CuGe3Te4 (space group Cmmm) | WC | density of states within about 0.2 eV of the Fermi level: 0.424 states/eV per atom
cobalt silicide CoSi2 (space group Fm-3m), lattice fixed to that of RuSi2 | DFT (r2SCAN) | density of states within about 0.2 eV of the Fermi level: 0.468 states/eV per atom | mean Fermi velocity: 6.144 10⁵ m/s | largest spin moment on one atom: 0.000 μB
Te (space group Pm-3m) | DFT (PBEsol) | density of states within about 0.2 eV of the Fermi level: 0.573 states/eV per atom | mean Fermi velocity: 15.54 10⁵ m/s | energy relative to the P3221 structure: 20.01 meV/atom
Cr3Fe3Sn2 intermetallic (space group P-6m2) | vdW-DF-cx | density of states within about 0.2 eV of the Fermi level: 0.720 states/eV per atom | spin polarisation near the Fermi level: 16.94 % | largest spin moment on one atom: 2.158 μB
Ni3Ag2CuSn2 intermetallic (space group Pmm2), +1% equibiaxial strain in (001) | DFT (PBEsol) | density of states within about 0.2 eV of the Fermi level: 0.507 states/eV per atom | energy relative to the unstrained cell: 0.402 meV/atom | mean in-plane stress, positive in tension: 0.569 GPa
tungsten gallium aluminum carbide W4GaAlC2 (space group P-6m2), -0.5% strain applied along the [0001] axis | DFT (LDA) | density of states within about 0.2 eV of the Fermi level: 0.537 states/eV per atom
vanadium tin sulfide VSnS4, free-standing 2D crystal, +0.75% in-plane biaxial strain | DFT (PBEsol) | density of states within about 0.2 eV of the Fermi level: 0.410 states/eV per atom | spin polarisation near the Fermi level: 54.05 % | largest spin moment on one atom: 0.699 μB | energy relative to the unstrained cell: 0.902 meV/atom | mean in-plane stress, positive in tension: 0.658 N/m
MoAg (space group Cmmm) | DFT (PBE) | density of states within about 0.2 eV of the Fermi level: 0.732 states/eV per atom
scandium telluride ScTe (space group Fm-3m), lattice fixed to that of ScSe | DFT (LDA) | density of states within about 0.2 eV of the Fermi level: 0.487 states/eV per atom | mean Fermi velocity: 7.603 10⁵ m/s
PrLuAgZn intermetallic (space group P4mm) | WC (remark: doubtful) | density of states within about 0.2 eV of the Fermi level: 3.262 states/eV per atom | spin polarisation near the Fermi level: 81.24 % | largest spin moment on one atom: 2.248 μB
MoOS (space group P4/nmm) | PBE+D3(BJ) | density of states within about 0.2 eV of the Fermi level: 0.572 states/eV per atom | shear modulus (Hill average): 25.92 GPa | Young's modulus (Hill average): 70.66 GPa | elastic constant C11: 234.4 GPa | elastic constant C12: 157.5 GPa | elastic constant C13: 26.76 GPa
CoSbO4 (space group I-4m2), -0.8% biaxial strain in the (100) plane | DFT (LDA) | density of states within about 0.2 eV of the Fermi level: 0.413 states/eV per atom | spin polarisation near the Fermi level: -52.48 %
GaGe (space group I-4m2) | DFT (PBE) | density of states within about 0.2 eV of the Fermi level: 0.453 states/eV per atom | mean Fermi velocity: 11.37 10⁵ m/s
rock-salt InN (space group Fm-3m) | DFT (PBEsol) | density of states within about 0.2 eV of the Fermi level: 0.009 states/eV per atom | shear modulus (Hill average): 104.8 GPa | Young's modulus (Hill average): 263.1 GPa | energy relative to the wurtzite structure: 163.5 meV/atom | Poisson's ratio (Hill average): 0.255 | longitudinal speed of sound in a polycrystal: 6.122 km/s
cobalt nickel germanide Co4NiGe (space group P-6m2), pressure: 7.5 GPa | MS2 | density of states within about 0.2 eV of the Fermi level: 0.835 states/eV per atom | spin polarisation near the Fermi level: -46.66 % | largest spin moment on one atom: 1.804 μB
lanthanum palladium antimonide LaPdSb2 (space group P4/nmm) | DFT (PBEsol) | density of states within about 0.2 eV of the Fermi level: 0.667 states/eV per atom
L12 PtNi3 (space group Pm-3m) | DFT (PBE) | density of states within about 0.2 eV of the Fermi level: 1.608 states/eV per atom | spin polarisation near the Fermi level: -63.43 % | largest spin moment on one atom: 0.679 μB
ordered Ta0.75Nb0.25P (space group Pmm2) | DFT (PBE) | density of states within about 0.2 eV of the Fermi level: 0.176 states/eV per atom
CaCdZnSb2 (space group P3m1), -1% biaxial strain in the (0001) plane | DFT (PBE) | density of states within about 0.2 eV of the Fermi level: 0.023 states/eV per atom | energy relative to the unstrained cell: 1.464 meV/atom | mean in-plane stress, positive in tension: -0.871 GPa
NiAu intermetallic (space group C2/m) | DFT (PBEsol) | density of states within about 0.2 eV of the Fermi level: 1.197 states/eV per atom | spin polarisation near the Fermi level: -57.33 % | largest spin moment on one atom: 0.340 μB
Pt4Pd (space group C2/m), +1% biaxial strain in the (001) plane | DFT (PBEsol) | density of states within about 0.2 eV of the Fermi level: 1.816 states/eV per atom | energy relative to the unstrained cell: 2.527 meV/atom | mean in-plane stress, positive in tension: 2.708 GPa
MnFePd3Ni3 (space group P4mm), -1.5% biaxial strain in the (001) plane | DFT (PBEsol) | density of states within about 0.2 eV of the Fermi level: 0.683 states/eV per atom | spin polarisation near the Fermi level: -37.37 % | largest spin moment on one atom: 3.606 μB | energy relative to the unstrained cell: 4.679 meV/atom | mean in-plane stress, positive in tension: -3.894 GPa
HfTa2ZrSi4 (space group Pmm2) | DFT (PBE) | density of states within about 0.2 eV of the Fermi level: 0.456 states/eV per atom
HfTiGeSi3 (space group C2) | DFT (PBEsol) | density of states within about 0.2 eV of the Fermi level: 0.346 states/eV per atom
ordered W0.25Mo0.75Ru (space group P-6m2) | DFT (LDA) | density of states within about 0.2 eV of the Fermi level: 0.903 states/eV per atom
rhenium chloride ReCl6 (space group R-3) | rev-vdW-DF2 | density of states within about 0.2 eV of the Fermi level: 0.630 states/eV per atom | spin polarisation near the Fermi level: 69.68 % | largest spin moment on one atom: 0.772 μB
MnP-type NiSi (space group Pnma) | DFT (LDA) | density of states within about 0.2 eV of the Fermi level: 0.253 states/eV per atom
AsTe (space group F-43m) | r2SCAN+D3(BJ) | density of states within about 0.2 eV of the Fermi level: 0.678 states/eV per atom | mean Fermi velocity: 7.198 10⁵ m/s | energy relative to the rocksalt structure: 424.3 meV/atom
Ga2S2Se (space group P-3m1), on the lattice of Sc2S2Se | DFT (LDA) | density of states within about 0.2 eV of the Fermi level: 0.517 states/eV per atom
Ag6InSn intermetallic (space group Pmm2), +1% equibiaxial strain in (100) | DFT (r2SCAN) | density of states within about 0.2 eV of the Fermi level: 0.288 states/eV per atom
Zr3Ag3Zn2 (space group Pmm2), on the lattice of Zr3Ag3Hg2 | DFT (LDA) | density of states within about 0.2 eV of the Fermi level: 0.637 states/eV per atom
AlVC2 (space group P3m1), -1% biaxial strain in the (0001) plane | DFT (PBEsol) | density of states within about 0.2 eV of the Fermi level: 0.262 states/eV per atom | energy relative to the unstrained cell: 3.162 meV/atom | mean in-plane stress, positive in tension: -4.912 GPa